Calculated properties

| crystal | space group | system | method | remark | result |
|---|---|---|---|---|---|
| Ti(0001) with 3.4×10¹⁴ Cl/cm² on its terrace | - | etch step *TiCl3 + *Cl → TiCl4(g) (the Ti is an adatom, and takes Cl from the terrace), surface area of 1.19 nm² per cell | rev-vdW-DF2//r2SCAN+rVV10 | not checked against measurements; its electronic state is in doubt; r2SCAN+rVV10's magnetism here may be an artefact; the products lie above the transition state; the saddle covers only part of the step | Ea 0.36 eV; overall activation energy with desorption included, taken as the largest climb from any state to a later one 5.74 eV |
| wurtzite GaN | P6_3mc, #186 | N interstitial complexed with S incorporated on the N sublattice, ground-state configuration in each charge state | DD-r2SCAN | not checked against measurements | lowest principal elastic dipole moment at charge 0 (positive sign: defect expands the lattice) 20.4 eV; P2 (q = 0), elastic dipole tensor eigenvalue with P1 ≤ P2 ≤ P3 (positive for expansion) 25.1 eV; maximum eigenvalue of the elastic dipole tensor Pij for q = 0 (positive = expansive) 33.8 eV |
| CoCp2 adsorbed on fluorinated bixbyite In2O3(111), with 3.4 bridging F per nm² | - | molecular adsorbate, areal density 0.56 nm⁻² | rev-vdW-DF2//r2SCAN+rVV10 | not checked against measurements; a self-trapped state could be lower; the gap nearly closes, so it's sensitive to the cell and method; a bond of the surface opens | adsorption energy, negative when adsorption is favourable -1.88 eV |
| Cl-saturated Ge(111) (one Cl bonded to each top Ge atom) after 1.6 Cl per nm² has been adsorbed | - | surface area of 1.25 nm² per cell | r2SCAN+rVV10 | a rebuilt layer, which a real surface needn't reach | mean net atomic charge (Bader) of added Cl with 1 Ge neighbours -0.58 e; mean Cl-Ge bond length for added chlorine bonded to 1 Ge 2.166 Å |
| gaseous MnCp | - | name: (cyclopentadienyl)manganese | binary-encounter-Bethe (BEB) theory on G0W0 levels//ωB97X-D3(BJ) | not checked against measurements | rate coefficient for ionization by electron impact (Maxwell–Boltzmann distribution, k_BT_e = 2 eV) 1.2e-15 m³/s; rate coefficient for ionization by electron impact (Maxwell–Boltzmann distribution, k_BT_e = 3 eV) 6.5e-15 m³/s; rate coefficient for ionization by electron impact (Maxwell–Boltzmann distribution, k_BT_e = 5 eV) 3e-14 m³/s; rate coefficient for ionization by electron impact (Maxwell–Boltzmann distribution, k_BT_e = 10 eV) 1.3e-13 m³/s |
| W(OH)3Br2 + H2O → W(OH)4Br + HBr (gas-phase protonolysis) | - | - | r2SCAN-D4//ωB97X-D3(BJ) | the same calculation in ωB97M-V missed its lab check on transition metals' reaction enthalpies; strong spin-orbit coupling is left out | enthalpy of reaction at 298 K 14.4 kJ mol⁻¹ |
| the reactant complex of the gas-phase abstraction Al(C2H5)3 + Br → Al(C2H4)(C2H5)2 + HBr | - | doublet | PBE0-D3(BJ)//ωB97X-D3(BJ) | not checked against measurements | enthalpy minus the summed enthalpies of the isolated reactants, all at 298 K -185.3 kJ mol⁻¹ |
| (001)-oriented polar orthorhombic HfO2 (space group Pca2_1) between short-circuited (110)-oriented molybdenum electrodes | - | 8 cation planes thick, bcc Mo strained to fit the film, abrupt single-domain model, polarization counted from cubic fluorite, with 1/2 O added and 1/2 H added for each outermost cation at its top interface, polarized toward the top interface | LDA on r2SCAN+rVV10 geometries | not checked against measurements | top-interface n-type SBH change from its stoichiometric value -0.58 eV |
| zincblende ZnSe | F-43m, #216 | H interstitial, total magnetic moment 1 μB for q = 0 and 0 μB for q = -1 | HSE06 | one charge is never the lowest (negative U); from an extrapolated curve; such barriers missed their lab check, and real ones can be far lower | hole capture barrier Eb (classical, CCD, initial charge state q = -1) 0.13 eV |
| V_O+H near the 4H-SiC(0001)/Al2O3 interface | - | depth 0.8 Å in a-Al2O3 from interface 1, on Si-face 4H-SiC (0001) | HSE06 | one site in one model; the passivant doesn't stay bonded at the defect; this method missed its lab check | defect level (+3/+1) above EV of 4H-SiC 0.30 eV |
| a layer of atomic F on the Co/Si-terminated CoSi(100) surface | - | 5.1 F atoms/nm² | r2SCAN+rVV10 on rescaled rev-vdW-DF2 geometries | the same calculation in rev-vdW-DF2 missed its lab check on pure metals; the slab may have a lower magnetic state; the clean slab may be magnetic | integral adsorption energy per F atom relative to gaseous HF − ½ H2, negative if exothermic -1.22 eV |
| pristine MgO(100) | - | Cl atom (in Cl3Si; bonded to Si; Cl-Si 2.11 Å) of the adsorbed product of the step Si2Cl6 → SiCl3* + SiCl3* (SiCl3 = trichlorosilyl), adsorbed at an areal density of 0.71/nm² | PBEsol ΔSCF on r2SCAN+rVV10 geometries | its lab check passed, but had no case like this; the product may have lower forms | Cl 2p3/2 BE (vs. E_vac of the adsorbate-free surface, one-point calibration to experiment) 203.05 eV |
| the reaction SiClOCH(CH3)2* → SiOCH(CH3)2* + Cl* on Si/Ti-terminated Ti5Si3(0001) | - | - | r2SCAN+rVV10//rev-vdW-DF2 | the same calculation in rev-vdW-DF2 missed its lab check; run without spin, with rev-vdW-DF2's change with spin added; the program warned about an electronic state; the barrier may be far too high, as the top wasn't joined to the reactant; no saddle, as the path falls straight to the products | barrier along the proposed path, relative to the adsorbed reactant 1.00 eV |
| substrate-free ZrO2 film 6 cation layers thick, cut parallel to the (-111) plane of the monoclinic P21/c crystal | - | bare, doped with 1 N for O and 1 F for O per 44 Å² cell, dopants in the middle layers | r2SCAN+rVV10 | not checked against measurements | solution energy of N taking up HF and NH3 and giving off H2O 1.665 eV per N; magnitude of the doping-induced change in the vacuum-level step 0.11 eV |
| freestanding (101)-oriented HfO2 thin film 8 cation layers thick, cut from the ferroelectric orthorhombic Pca2_1 phase | - | c-axis polarization, per 36 Å² cell: 1 extra F⁻ on the positive side, 1 extra H⁺ on the negative side | r2SCAN+rVV10 | not checked against measurements; the bare film is only metastable; sensitive to the arrangement of H | ionization potential change ΔI compared with the bare slab (bulk valence band top to vacuum level, both faces averaged) -0.17 eV |
| amorphous InGaZnO4 (a-InGaZnO4) | - | Ga atom (bonded to 4 O; 2.41 Å from the defect) at an O vacancy holding one H (charge -1; as H on metal; the missing O was bonded to 1 In, 1 Ga and 1 Zn; nearest metals Ga at 1.7 Å, Zn at 1.7 Å, In at 2.4 Å, Ga at 2.6 Å and In at 2.9 Å) | LAK on r2SCAN geometries | such values missed their lab check; a learned potential made the glass; it may ionize in a larger cell; metals trap two of the electrons, and in HSE06 such forms are almost never as stable as charge +1 | quadrupole interaction constant C_Q of the ⁷¹Ga nucleus 18.1 MHz |
| SiO2-on-silicon system with (001) substrate orientation | - | O dangling bond (backed by one Si) with added OH (charge 0; 3.0 Å into the amorphous SiO2 from the interface; nearest its centre are O at 0.5 Å, H at 0.9 Å and O at 1.1 Å) in a stack | PBEsol on HSE06 geometries | atoms' shifts narrowly missed their lab check; one small model of the interface | initial-state O 1s binding energy shift due to the defect, for a single atom 1.1 Å from the defect centre 1.45 eV; initial-state Si 2p binding energy shift due to the defect, for a single atom 2.2 Å from the defect centre 0.17 eV; initial-state O 1s binding energy shift due to the defect, for a single atom 2.7 Å from the defect centre 0.11 eV; initial-state O 1s binding energy shift due to the defect, for a single atom 2.8 Å from the defect centre -0.26 eV; initial-state O 1s binding energy shift due to the defect, for a single atom 3.0 Å from the defect centre 0.09 eV; initial-state contribution to the defect-induced O 1s binding-energy shift ΔEB of an individual atom 3.1 Å from the defect center (algebraically lower of 2 distinct shifts at that distance) -0.08 eV |
| freestanding (111)-oriented Hf0.5Zr0.5O2 thin film 5 cation layers thick, cut from the ferroelectric orthorhombic Pca2_1 phase | - | polarized along c, alternating planes of hafnium and zirconium, 4 oxygen per 45 Å² of each face exchanged for 2 fluorine apiece | r2SCAN+rVV10 | not checked against measurements; includes the effect of the field from its faces' net charge | area-normalized excess energy ΔE/2A (average of both faces, relative to the crystal and free HF and H2O at 0 K) -1.009 J/m2; energy with respect to the bulk monoclinic (P21/c) phase and isolated HF and H2O molecules at 0 K -247.2 meV per cation |
| interstitial-type B defect near the boundary of non-crystalline Al2O3 on non-crystalline InGa3Zn2O8 | - | 1.4 Å into the amorphous InGa3Zn2O8 from interface 2, bonded to 4 O at charge +3, bonded to 1 Ga + 2 O at charge +1 | HSE06 | one site in one model; a metastable level; includes a wider rearrangement of the stack; the defect moves or rebonds away from this site; this method missed its lab check | +2/+1 CTL referenced to the VBM of amorphous InGa3Zn2O8 1.40 eV; energy from the +2/+1 transition level up to the amorphous InGa3Zn2O8 CBM 1.46 eV; +2/+1 CTL referenced to the VBM of amorphous Al2O3 1.02 eV; energy from the +2/+1 transition level up to the amorphous Al2O3 CBM 4.42 eV |
| amorphous In-Ga oxide (In:Ga = 3:1) | - | In atom (bonded to 6 O; 3.57 Å from the defect) at an O vacancy holding two H (charge 0; as two H on metals; the missing O was bonded to 2 In and 2 Ga; nearest metals Ga at 1.8 Å, In at 2.3 Å, Ga at 2.5 Å, In at 2.6 Å and Ga at 3.5 Å) | r2SCAN | such values missed their lab check, which had only other elements; a learned potential made the glass | QCC C_Q for In-115 192 MHz; ηQ 0.74 |
| uncovered (110) face of molybdenum | - | Al atom (bonded to 3 H and N, and to 3 Mo of the surface) of intact adsorbed AlH3(NMe3), adsorbed at an areal density of 0.89/nm² | r2SCAN+rVV10 | at best metastable, as a reacted form is lower | shortest Al–H bond 1.78 Å; longest Al–H bond 1.79 Å; r(Al-N) 1.99 Å; shortest Al–Mo bond length to the surface 2.58 Å; d_max(Al–Mo) to the surface 2.63 Å; height z (z = 0 at the top heavy atom of the adsorbate-free surface) 2.0 Å |
| amorphous 2:1:2 indium-gallium-zinc oxide | - | Zn atom (bonded to 4 O at 1.96 to 2.10 Å), sample 5, generated by quenching, no defect introduced | HSE06 on r2SCAN geometries | such values missed their lab check; a learned potential made the glass | ⁶⁷Zn C_Q -21.4 MHz |
| wurtzite Al0.86Sc0.14N(0001) film sandwiched between two Ni(111) electrodes under short-circuit boundary conditions | - | monodomain ferroelectric 8 cation layers thick, fcc Ni strained to be commensurate with it, less abundant cation ordered into zigzag chains, sharp interfaces | PBEsol on r2SCAN+rVV10 geometries | the same calculation in r2SCAN+rVV10 missed its lab check; includes any change in the interface's bonding | n-type SBH difference between polarization states (away from minus toward the electrode) -0.25 eV |
| single Ge atom adsorbed on Zr(0001) | - | - | transition-state theory on r2SCAN+rVV10 with PBEsol's prefactor | this method missed its lab check on barriers; the slab's magnetism may be an artefact | Γ_hop per path in the easiest direction at 25 °C 4.1e+10 s⁻¹; Γ_hop per path in the easiest direction at 100 °C 1e+11 s⁻¹ |